First-principles data

One impact of a neutral 50 eV Ar atom on initially bare monoclinic HfO2(-111), after adding 10.7 HF per nm² (incident along the normal, on a line that passes 1.26 Å from H 0.3 Å below the top and 1.79 Å from F 0.2 Å below the top, slab at 0 K, depths below the host's highest atom, negative above it) was studied in r2SCAN molecular dynamics (remark: one trajectory, not a mean), where its depth of the projectile (at 0.8 fs) equals -2.54 Å, its depth of the projectile (at 5 fs) equals -1.89 Å, its depth of the projectile (at 9.2 fs) equals -1.24 Å, its depth of the projectile (at 13.5 fs) equals -0.59 Å, its depth of the projectile (at 17.9 fs) equals 0.06 Å and its depth of the projectile (at 22.5 fs) equals 0.70 Å. An ordered alloy with As on 1 of 16 W sites in W in Im-3m (neutral W15As cell of symmetry Pm-3m, in tension along [100], other stresses relaxed) was studied in DFT (r2SCAN), where its volume change (at 1% tensile strain) equals 0.4 %, its volume change (at 2.5% tensile strain) equals 0.9 %, its volume change (at 5% tensile strain) equals 1.8 %, its volume change (at 7.5% tensile strain) equals 2.6 %, its volume change (at 10% tensile strain) equals 3.3 % and its volume change (at 12.5% tensile strain) equals 3.9 %. The reaction O-H* + Si2Cl6 + NH3 → O-Si(SiCl3)Cl2* + NH3·HCl (first ligand exchange; SiCl3 = trichlorosilyl) on (101)-oriented alpha-cristobalite SiO2 with a silanol number of 4.9 OH/nm2 (all single silanols) (1.63 nm² cell) was studied in r2SCAN+rVV10 (remark: the saddle covers only part of the step), where its zero-point correction to the activation barrier (from the adsorbed state) equals -0.03 eV and its zero-point correction to the transition-state energy (relative to the separated reactants) equals 0.07 eV. atomic Mo on Mo3Si(110), Si termination, precovered by 14.8 Si per nm² (1.35 nm² cell) was studied in rev-vdW-DF2 (remark: the layer has a lower arrangement that the search missed), where its net Bader charge on the adsorbate equals 0.07 e, its work function change on adsorption equals -0.17 eV and its highest harmonic wavenumber of the adsorbate equals 216 cm-1. Within r2SCAN+rVV10, the band of the torsion of CH3 bonded to C (mixed with the motion of the slab's own bonds; one mode per cell) at the reacting site after the step N-H* + Hf(NEtMe)4 → N-Hf(NEtMe)3* + HNEtMe on Si(100)-(2×1), with one NH2 and one H on each dimer, and every NH2 on the same side of the row (1.2 nm² cell) (remark: the product may have lower forms; less sure, as it couples to atoms that were held) is found to have a share of the named motion in the band of 43 %. Within r2SCAN+rVV10, a freestanding (101)-oriented Hf0.5Zr0.5O2 thin film 8 cation layers thick, cut from the ferroelectric orthorhombic Pca2_1 phase (polar axis c, Hf and Zr in alternate planes, with 3 HCl taken up on each face per 37 Å² cell) (remark: not checked against measurements; it may have no barrier to the lower form; only metastable) is found to have a mean bond length of OH bound to 2 cations (inside the film) of 2.20 Å and a mean Bader charge of OH bound to 2 cations (inside the film) of -0.74 e. The W-H pair (W on Mo's site and interstitial H) in Mo in Im-3m (108-site supercell, 2.88 Å apart, sharing 2 host neighbours, H beside 4 Mo) was studied in DFT (r2SCAN), where its shortest H-Mo distance equals 1.83 Å. Within r2SCAN+rVV10, Ti-doped polar orthorhombic HfO2 (Pca2₁) with Ti on 12.5% of cation sites ((111) film at -2% biaxial strain, one quasi-random Hf28Ti4O64 cell, lowest unconstrained path found for polarization reversal in 32 formula units) (remark: not checked against measurements) is found to have a switching barrier of 21.1 meV per formula unit. Within ωB97M-V/SMD//B3LYP-D4 with 12 explicit outer waters, aqueous-phase [Te(C6H6O7)(OH)2(H2O)] (octahedral, singlet, ligand bound by 1 alcohol O and 2 carboxyl O, protonated at carboxyl O ×2; ligand, in any protonation state: citrate) is found to have a total intrinsic atomic orbital charge on the outer waters of 0.12 e. Within DFT (LDA), tetragonal (P42/nmc) Hf0.25Zr0.75O2 with Y on 6.25% of the cation sites and compensating vacancies on 1.56% of the O sites (stress-free, one quasi-random Zr23Hf7Y2O63 cell) (remark: the same calculation in r2SCAN+rVV10 missed its lab check) is found to have an energy relative to the polar Pca21 phase of -9.7 meV per formula unit. Within r2SCAN+rVV10, O-covered GaAs(110) at a coverage of 8.9 O atoms/nm², starting from the clean surface (1.35 nm² cell) (remark: a rebuilt layer, which a real surface needn't reach; this method missed its lab check on level shifts) is found to have a highest occupied level of the slab's upper half (relative to vacuum) of -5.72 eV and a lowest unoccupied level of the slab's upper half (relative to vacuum) of -3.93 eV. diffusive transport of magnesium along the Σ3[1-10](111) symmetric tilt GB in copper (fcc) was studied in DFT (PBEsol) (remark: the same calculation in r2SCAN missed its lab check), where its migration barrier of the pair of substitutional Mg and a vacancy on Cu sites (along [1-10]) equals 0.77 eV and its migration barrier of the pair of substitutional Mg and a vacancy on Cu sites (along [11-2]) equals 0.77 eV. Within BEEF-vdW on rev-vdW-DF2 geometries, an ordered monolayer of C6H6O (R-OH → RO* + ½ H2, R = phenyl) on bare Ir(111) substrate (5.24 molecules per nm², 2 per cell) (remark: this kind of calculation missed its lab check; such changes were mostly too negative) is found to have a change in work function on coating of -1.36 eV. Within RPBE, Mo solute at the Σ9(221)[1-10] STGB in fcc Rh (one solute atom per 0.87 nm²) (remark: only its sign in r2SCAN was checked against measurements) is found to have a Rice-Wang change in the work of separation per solute atom (negative if embrittling) (solute at its most stable site on either fracture surface) of -0.20 eV. Within HISS, the O_i-C_i associate in 4H-SiC in P63mc, no. 186 (net spin 1 μB at charge -1 and 0 μB at charge -2) (remark: such values missed their lab check) is found to have an emission width at 0 K (hole capture at charge -2) of 0.38 eV. a bilayer of GaSe-type In2SSe (S-In-In-Se from the bottom) on InSe in AbbA CbbC stacking (sites lettered from the bottom, anions in capitals, strained to a common lattice) was studied in optB86b-vdW (remark: not checked against measurements), where its electrostatic potential step (vacuum above minus below) equals 167.2 mV, its interlayer shear mode of rigid layers equals 15.0 cm-1 and its interlayer breathing mode of rigid layers equals 22.9 cm-1. Within DFT (r2SCAN), one impact of a neutral 5 eV F atom on two-dimensional MoS2 monolayer (incident along the normal, aimed at a point 0.1 Å from the highest Mo atom, on a line that passes 1.77 Å from S at the top and 1.80 Å from S at the top, slab at 0 K) (remark: not checked against measurements; one trajectory, not a mean) is found to have a lasting energy change (of the relaxed slab holding the F and whatever left it, at rest, over the untouched slab and the free projectile) of -1.29 eV. Within LAK ΔSCF on r2SCAN geometries, a Ta atom (bonded to 5 N at 1.90 to 2.42 Å; 1.9 Å from the defect's centre; in the electrode's outer plane) at an O vacancy (2.0 Å into the amorphous HfO2 from the electrode's outer plane) in a stack of TaN(001)/a-HfO2/TaN(001) stack with 4.8 extra O atoms per nm² (remark: atoms' shifts narrowly missed their lab check; one small model of the interface; the stack has a lower, rebuilt form; includes a wider rearrangement of the stack; atoms move off their sites) is found to have a core-level Ta 4f binding-energy shift (relative to the same atom without the defect) of 0.20 eV. the reaction Si2Cl6* → SiCl2SiCl3* + Cl* on Si-terminated IrSi(011) (axes b < a < c) precovered with 7.6 Si per nm² (1.57 nm² cell) was studied in harmonic transition-state theory on rev-vdW-DF2 (remark: this method missed its lab check on clean surfaces' barriers; may be too fast, as any rise to the separated fragments isn't counted), where its log10 of the forward rate constant in s⁻¹ (200 °C) equals 10.4, its log10 of the forward rate constant in s⁻¹ (300 °C) equals 10.7, its log10 of the forward rate constant in s⁻¹ (400 °C) equals 10.9 and its log10 of the reaction probability per collision from the gas (300 °C) equals -1.7. Within HSE06 on r2SCAN geometries, a Ga atom (bonded to 4 O; 3.89 Å from the defect) at an O vacancy holding one H (charge +1; as H on metal; the missing O was bonded to 3 Ga; nearest metals Ga at 1.9 Å, Ga at 2.2 Å, Ga at 2.6 Å, Ga at 2.7 Å and Ga at 2.9 Å) in non-crystalline Ga2O3 (remark: such values missed their lab check; a learned potential made the glass) is found to have a quadrupole coupling C_Q of ⁷¹Ga of 21.7 MHz. Tc on Ti's site in rutile TiO2 in P42/mnm (charge +1, spin 1, about C2 symmetry, nucleus: O with 1 Tc at 1.85 Å and 2 Ti at 2.08 Å, 1.85 Å from the atom with the most spin) was studied in r2SCAN on HSE06 geometries (remark: in a test radical the isotropic part was over 25% off the all-electron value), where its isotropic ¹⁷O hyperfine coupling a equals -2.33 MHz and its axial ¹⁷O hyperfine coupling b (A∥ = a + 2b) equals -6.73 MHz. Within r2SCAN+rVV10, one Kr atom in glassy Ta2O5 (at one cell's bottleneck, in a ring of 6 Ta and 6 O atoms, centred 1.97 Å from the nearest atom of the undisturbed glass, closest contact Kr to O 2.75 Å) (remark: a learned potential made the glass; bonds of the glass change) is found to have a length of the hop over the barrier of 5.6 Å, a largest net move of an atom of the glass in the hop over the barrier of 0.3 Å, a barrier of that single hop from its shallower side (at coarser settings) of 1.31 eV and a barrier of that single hop from its deeper side (at coarser settings) of 2.00 eV. Within r2SCAN+rVV10, the reaction H* + H* → H2(g) (recombinative desorption) at neighbouring atoms of two dimers in one row (Si-H and Si-H) on H-covered Si0.25Ge0.75(001)-2×1, strained to the lattice of Si (−3.0%) (2.36 nm² cell) (remark: this method missed its lab check on barriers; one random arrangement of the alloy) is found to have an activation barrier of 2.38 eV, a reverse barrier (from the adsorbed products) of 0.04 eV and an overall barrier (largest rise from any state to a later one, desorption included) of 2.39 eV. the aqueous cleavage of the Si-N bond of Si(NHSiH3)2(NH2)-NH2 (a cluster model of silicon nitride) by H2PO4⁻ (3 further explicit waters, etchant at 1 mol/L, associative path) was studied in ωB97M-V/SMD//B3LYP-D4 (remark: this method missed its lab check), where its Gibbs energy of the reactant complex relative to the separated reactants (25 °C) equals 22.6 kJ/mol, its Gibbs energy of the first transition state relative to the separated reactants (Si-O forms, 25 °C) equals 33.3 kJ/mol, its Gibbs energy of the first intermediate relative to the separated reactants (adduct, 25 °C) equals -27.0 kJ/mol, its Gibbs energy of the second intermediate relative to the separated reactants (adduct, 25 °C) equals -23.0 kJ/mol, its Gibbs energy of the second transition state relative to the separated reactants (H transfer, 25 °C) equals -14.7 kJ/mol and its Gibbs energy of the third intermediate relative to the separated reactants (adduct, 25 °C) equals -24.7 kJ/mol.